Simulation summary

Task: estimate the DFT-PBEsol result for a neutral N interstitial defect in AlIn2Mg9 (space group P4/mmm, no. 123) (simulation box of 48 atoms).
Answer: electronic DOS in a window of about ±0.4 eV centered on the Fermi energy 0.411 states/eV per atom

Task: estimate the r2SCAN+D3(BJ) result for a neutral S monovacancy (site 2 of 5) in Mo3S5Se3V (space group P3m1, no. 156) (simulation box of 36 atoms).
Answer: avg. 1NN radial relaxation around the defect (+ outward, − inward) 0.005 Å and maximum host-atom displacement 0.111 Å

Task: estimate the DFT-r2SCAN result for Ga4NP2Sb (space group Fmm2, no. 42).
Answer: mean atomic volume 19.2 Å^3/atom

Task: estimate the DFT-r2SCAN result for BiBr5Sr4 (space group C2/m, no. 12).
Answer: a-axis lattice constant 19.68 Å, cell parameter along the b axis 4.676 Å and unit-cell edge length c 8.994 Å

Q: What does DFT-r2SCAN give for a neutral Te vacancy (next to 4 Mg) in Mg3Zn3S4Te2 (space group P3m1) (36-atom cell)?
A: The computed largest Eg near the Fermi energy is 0.600 eV and the computed E_LUMO − E_HOMO is 0.600 eV.

Task: estimate the r2SCAN+SOC result for In replacing Si (site 3 of 5) in C8Si5Ta3 (space group Pm, no. 6) (1 out of 10) (remark: doubtful: it includes the strain energy of another functional's geometry).
Answer: ΔE_sub 1.15 eV

Q: What does MACE-MPA-0 (machine-learned potential) give for a neutral Pt-on-Al antisite defect (next to 6 Al, 4 Cu and 2 Pt) in Al3Cu2Pt3 (space group P4mm, no. 99) (supercell size: 32 atoms, reference: pure elements)?
A: The formation energy is -0.85 eV.

Task: estimate the DFT-r2SCAN result for a neutral Zr-on-S antisite (5-fold site) in Sc6ZrS8 (space group Fm-3m) (30-atom cell, from the pure elements).
Answer: formation energy 4.01 eV